DFT results

Q: What does r2SCAN give for rock-salt ZrS (Fm-3m, #225)?
A: The density is 5.74 g/cm³, the cohesive energy is 5.88 eV/atom and the states at Fermi level is 0.658 per eV per atom.

Q: What does r2SCAN give for Sc2RhIr (Fm-3m, #225)?
A: The volume is 16.6 Å³ per atom.